Simulation summary

SrV6O11 (Cmcm, #63) | r2SCAN+U (remark: has imaginary modes) | most imaginary phonon frequency: -587 cm-1
fluorite-type TmH2 | r2SCAN | plasma energy: 5.1 eV | root mean square Fermi speed: 0.75 ×10⁶ m/s | coupling weighted logarithmic mean phonon energy: 25 meV | coupling weighted root mean square phonon energy: 68 meV | lambda times mean square phonon energy: 1500 meV² | phonon energy below which half of lambda lies: 15 meV
BiTeO4 (Cc, #9) | r2SCAN | energy of formation: -1.2 eV per atom
Zn2SnTe4 (P-42m, #111) | r2SCAN + SOC (remark: The undoped crystal's own electrons and holes change the coefficient by 10 μV/K or more up to 10¹⁹ per cm³ at 300 K, up to 10²⁰ at 600 K and up to 10²⁰ at 900 K, and the second set's often at heavier doping and lower temperature too. Those values, of which some even have their sign reversed, hang on the gap, and on giving electrons and holes the same relaxation time. r2SCAN usually makes a gap too narrow. HSE06 gives these bands a gap of 0.19 eV) | undoped Seebeck coefficient (a, 300 K): -75 μV/K | undoped Seebeck coefficient (a, 600 K): -66 μV/K | undoped Seebeck coefficient (a, 900 K): -59 μV/K | undoped Seebeck coefficient (c, 300 K): -52 μV/K | undoped Seebeck coefficient (c, 600 K): -53 μV/K | undoped Seebeck coefficient (c, 900 K): -45 μV/K